Calculated properties

Q: What does r2SCAN meta-GGA give for CaSF (Cmce)?
A: The square root of the a-axis mean-square displacement of F at 298 K is 0.104 Å, the rms displacement of F along the b axis at 298 K is 0.102 Å and the F c-axis RMS displacement at 298 K is 0.104 Å.

Q: What does r2SCAN meta-GGA give for NdBi₂O₄Br (P4/mmm)?
A: The Br c-axis RMS displacement at 298 K is 0.132 Å and the root-mean-square displacement of bromine perpendicular to the c axis at 298 K is 0.127 Å.

Task: estimate the r2SCAN meta-GGA result for CaAu₂ (Imma).
Answer: square root of the a-axis mean-square displacement of Ca at 298 K 0.132 Å, rms displacement of Ca along the b axis at 298 K 0.104 Å, Ca c-axis RMS displacement at 298 K 0.139 Å, square root of the a-axis mean-square displacement of Au at 298 K 0.133 Å, rms displacement of Au along the b axis at 298 K 0.141 Å and Au c-axis RMS displacement at 298 K 0.136 Å

Task: estimate the r2SCAN meta-GGA result for LaTmO3 (Pnma).
Answer: square root of the a-axis mean-square displacement of O at 298 K 0.092 Å, rms displacement of O along the b axis at 298 K 0.102 Å and O c-axis RMS displacement at 298 K 0.091 Å

Task: estimate the r2SCAN+rVV10 result for Sr₂CaBi₂ (P-3m1).
Answer: Sr c-axis RMS displacement at 298 K 0.141 Å, root-mean-square displacement of strontium perpendicular to the c axis at 298 K 0.126 Å, Ca c-axis RMS displacement at 298 K 0.143 Å, root-mean-square displacement of calcium perpendicular to the c axis at 298 K 0.148 Å, Bi c-axis RMS displacement at 298 K 0.122 Å and root-mean-square displacement of bismuth perpendicular to the c axis at 298 K 0.120 Å

Q: What does r2SCAN meta-GGA give for MnInAlS₄ (I-4)?
A: The S c-axis RMS displacement at 298 K is 0.108 Å and the root-mean-square displacement of sulfur perpendicular to the c axis at 298 K is 0.106 Å.

Q: What does r2SCAN meta-GGA give for Sr₂InAlO₅ (Cmc2₁)?
A: The square root of the a-axis mean-square displacement of Sr at 298 K is 0.070 Å, the rms displacement of Sr along the b axis at 298 K is 0.088 Å, the Sr c-axis RMS displacement at 298 K is 0.089 Å, the square root of the a-axis mean-square displacement of In at 298 K is 0.060 Å, the rms displacement of In along the b axis at 298 K is 0.078 Å and the In c-axis RMS displacement at 298 K is 0.079 Å.

Q: What does r2SCAN+rVV10 give for Sr₂ZnBiSb (Cmc2₁)?
A: The square root of the a-axis mean-square displacement of Bi at 298 K is 0.100 Å, the rms displacement of Bi along the b axis at 298 K is 0.102 Å, the Bi c-axis RMS displacement at 298 K is 0.165 Å, the square root of the a-axis mean-square displacement of Sb at 298 K is 0.089 Å, the rms displacement of Sb along the b axis at 298 K is 0.112 Å and the Sb c-axis RMS displacement at 298 K is 0.104 Å.

Task: estimate the r2SCAN meta-GGA result for BaPd5 (P6/mmm).
Answer: Ba c-axis RMS displacement at 298 K 0.121 Å, root-mean-square displacement of barium perpendicular to the c axis at 298 K 0.095 Å, Pd c-axis RMS displacement at 298 K 0.081 Å and root-mean-square displacement of palladium perpendicular to the c axis at 298 K 0.102 Å

Task: estimate the r2SCAN meta-GGA result for TmAsS (Pnma).
Answer: square root of the a-axis mean-square displacement of S at 298 K 0.075 Å, rms displacement of S along the b axis at 298 K 0.072 Å and S c-axis RMS displacement at 298 K 0.073 Å

Task: estimate the r2SCAN meta-GGA result for Li₄Ta₃NbO₁₂ (R3).
Answer: Li c-axis RMS displacement at 298 K 0.135 Å, root-mean-square displacement of lithium perpendicular to the c axis at 298 K 0.112 Å, Ta c-axis RMS displacement at 298 K 0.054 Å, root-mean-square displacement of tantalum perpendicular to the c axis at 298 K 0.058 Å, Nb c-axis RMS displacement at 298 K 0.056 Å and root-mean-square displacement of niobium perpendicular to the c axis at 298 K 0.060 Å

Q: What does r2SCAN+rVV10 give for MnPtSe₄ (C2/m)?
A: The square root of the a-axis mean-square displacement of Mn at 298 K is 0.113 Å, the rms displacement of Mn along the b axis at 298 K is 0.088 Å, the Mn c-axis RMS displacement at 298 K is 0.089 Å, the square root of the a-axis mean-square displacement of Pt at 298 K is 0.100 Å, the rms displacement of Pt along the b axis at 298 K is 0.069 Å and the Pt c-axis RMS displacement at 298 K is 0.076 Å.

Task: estimate the r2SCAN+rVV10 result for K₅AuO₂Te (P4/mmm).
Answer: K c-axis RMS displacement at 298 K 0.153 Å, root-mean-square displacement of potassium perpendicular to the c axis at 298 K 0.151 Å, Au c-axis RMS displacement at 298 K 0.100 Å, root-mean-square displacement of gold perpendicular to the c axis at 298 K 0.115 Å, O c-axis RMS displacement at 298 K 0.105 Å and root-mean-square displacement of oxygen perpendicular to the c axis at 298 K 0.131 Å

Q: What does r2SCAN meta-GGA give for Mg₂Se₃O₈ (C2/c)?
A: The square root of the a-axis mean-square displacement of O at 298 K is 0.108 Å, the rms displacement of O along the b axis at 298 K is 0.109 Å and the O c-axis RMS displacement at 298 K is 0.098 Å.

Task: estimate the r2SCAN meta-GGA result for AgSiBO₄ (I-4).
Answer: Ag c-axis RMS displacement at 298 K 0.111 Å, root-mean-square displacement of silver perpendicular to the c axis at 298 K 0.091 Å, Si c-axis RMS displacement at 298 K 0.064 Å, root-mean-square displacement of silicon perpendicular to the c axis at 298 K 0.061 Å, B c-axis RMS displacement at 298 K 0.073 Å and root-mean-square displacement of boron perpendicular to the c axis at 298 K 0.071 Å

Task: estimate the r2SCAN meta-GGA result for tetragonal Ba₂MgSi₂O₇.
Answer: O c-axis RMS displacement at 298 K 0.089 Å and root-mean-square displacement of oxygen perpendicular to the c axis at 298 K 0.096 Å

Q: What does r2SCAN+rVV10 give for Hg(NH₂)Cl (Pmma)?
A: The square root of the a-axis mean-square displacement of Hg at 298 K is 0.127 Å, the rms displacement of Hg along the b axis at 298 K is 0.155 Å, the Hg c-axis RMS displacement at 298 K is 0.153 Å, the square root of the a-axis mean-square displacement of N at 298 K is 0.146 Å, the rms displacement of N along the b axis at 298 K is 0.151 Å and the N c-axis RMS displacement at 298 K is 0.143 Å.

Task: estimate the r2SCAN meta-GGA result for Sr₂Mn₃Sb₂O₂ (I4/mmm).
Answer: O c-axis RMS displacement at 298 K 0.109 Å and root-mean-square displacement of oxygen perpendicular to the c axis at 298 K 0.095 Å

Task: estimate the r2SCAN+U result for NiPtGeO₆ (P-31c).
Answer: Ni c-axis RMS displacement at 298 K 0.068 Å, root-mean-square displacement of nickel perpendicular to the c axis at 298 K 0.065 Å, Pt c-axis RMS displacement at 298 K 0.058 Å, root-mean-square displacement of platinum perpendicular to the c axis at 298 K 0.048 Å, Ge c-axis RMS displacement at 298 K 0.068 Å and root-mean-square displacement of germanium perpendicular to the c axis at 298 K 0.058 Å

Q: What does r2SCAN meta-GGA give for SrAgTeF (P4/nmm)?
A: The Ag c-axis RMS displacement at 298 K is 0.147 Å, the root-mean-square displacement of silver perpendicular to the c axis at 298 K is 0.153 Å, the Sr c-axis RMS displacement at 298 K is 0.118 Å, the root-mean-square displacement of strontium perpendicular to the c axis at 298 K is 0.099 Å, the Te c-axis RMS displacement at 298 K is 0.111 Å and the root-mean-square displacement of tellurium perpendicular to the c axis at 298 K is 0.105 Å.

Task: estimate the r2SCAN+rVV10 result for BaSrAs₄ (Pm).
Answer: square root of the a-axis mean-square displacement of As at 298 K 0.108 Å, rms displacement of As along the b axis at 298 K 0.095 Å and As c-axis RMS displacement at 298 K 0.121 Å

Task: estimate the r2SCAN+U result for MgV₄O₉ (P4/n).
Answer: Mg c-axis RMS displacement at 298 K 0.098 Å, root-mean-square displacement of magnesium perpendicular to the c axis at 298 K 0.113 Å, V c-axis RMS displacement at 298 K 0.079 Å, root-mean-square displacement of vanadium perpendicular to the c axis at 298 K 0.066 Å, O c-axis RMS displacement at 298 K 0.092 Å and root-mean-square displacement of oxygen perpendicular to the c axis at 298 K 0.100 Å

Q: What does r2SCAN+rVV10 give for RbCdBr3 (Pnma)?
A: The square root of the a-axis mean-square displacement of Rb at 298 K is 0.172 Å, the rms displacement of Rb along the b axis at 298 K is 0.151 Å, the Rb c-axis RMS displacement at 298 K is 0.156 Å, the square root of the a-axis mean-square displacement of Cd at 298 K is 0.158 Å, the rms displacement of Cd along the b axis at 298 K is 0.133 Å and the Cd c-axis RMS displacement at 298 K is 0.145 Å.

Q: What does r2SCAN meta-GGA give for CuV₃O₈ (P-1)?
A: The square root of the a-axis mean-square displacement of O at 298 K is 0.093 Å, the rms displacement of O along the b axis at 298 K is 0.098 Å and the O c-axis RMS displacement at 298 K is 0.106 Å.

Task: estimate the r2SCAN+rVV10 result for K₃Bi₃HfSe₈ (R-3m).
Answer: K c-axis RMS displacement at 298 K 0.124 Å, root-mean-square displacement of potassium perpendicular to the c axis at 298 K 0.152 Å, Bi c-axis RMS displacement at 298 K 0.127 Å, root-mean-square displacement of bismuth perpendicular to the c axis at 298 K 0.104 Å, Hf c-axis RMS displacement at 298 K 0.125 Å and root-mean-square displacement of hafnium perpendicular to the c axis at 298 K 0.099 Å

Q: What does r2SCAN+rVV10 give for tetragonal BaSnF₄?
A: The Ba c-axis RMS displacement at 298 K is 0.116 Å, the root-mean-square displacement of barium perpendicular to the c axis at 298 K is 0.107 Å, the Sn c-axis RMS displacement at 298 K is 0.110 Å, the root-mean-square displacement of tin perpendicular to the c axis at 298 K is 0.098 Å, the F c-axis RMS displacement at 298 K is 0.155 Å and the root-mean-square displacement of fluorine perpendicular to the c axis at 298 K is 0.145 Å.

Task: estimate the r2SCAN meta-GGA result for Li2SnS3 (C2/c).
Answer: square root of the a-axis mean-square displacement of Li at 298 K 0.174 Å, rms displacement of Li along the b axis at 298 K 0.177 Å, Li c-axis RMS displacement at 298 K 0.169 Å, square root of the a-axis mean-square displacement of Sn at 298 K 0.082 Å, rms displacement of Sn along the b axis at 298 K 0.082 Å and Sn c-axis RMS displacement at 298 K 0.095 Å

Q: What does r2SCAN meta-GGA give for Cu₂SnF₈ (C2/m)?
A: The square root of the a-axis mean-square displacement of F at 298 K is 0.122 Å, the rms displacement of F along the b axis at 298 K is 0.132 Å and the F c-axis RMS displacement at 298 K is 0.143 Å.

Task: estimate the r2SCAN+rVV10 result for LaAsTe (Pnma).
Answer: square root of the a-axis mean-square displacement of La at 298 K 0.080 Å, rms displacement of La along the b axis at 298 K 0.078 Å, La c-axis RMS displacement at 298 K 0.089 Å, square root of the a-axis mean-square displacement of As at 298 K 0.096 Å, rms displacement of As along the b axis at 298 K 0.093 Å and As c-axis RMS displacement at 298 K 0.084 Å

Task: estimate the r2SCAN+rVV10 result for Ba(SCN)Cl·H₂O (Pnma).
Answer: square root of the a-axis mean-square displacement of H at 298 K 0.268 Å, rms displacement of H along the b axis at 298 K 0.204 Å, H c-axis RMS displacement at 298 K 0.218 Å, square root of the a-axis mean-square displacement of S at 298 K 0.125 Å, rms displacement of S along the b axis at 298 K 0.155 Å and S c-axis RMS displacement at 298 K 0.155 Å

Q: What does r2SCAN meta-GGA give for CaTe3O8 (C2/c)?
A: The square root of the a-axis mean-square displacement of Ca at 298 K is 0.084 Å, the rms displacement of Ca along the b axis at 298 K is 0.083 Å, the Ca c-axis RMS displacement at 298 K is 0.091 Å, the square root of the a-axis mean-square displacement of Te at 298 K is 0.075 Å, the rms displacement of Te along the b axis at 298 K is 0.072 Å and the Te c-axis RMS displacement at 298 K is 0.067 Å.

Task: estimate the r2SCAN meta-GGA result for BiInTeO6 (P-31c).
Answer: O c-axis RMS displacement at 298 K 0.094 Å and root-mean-square displacement of oxygen perpendicular to the c axis at 298 K 0.086 Å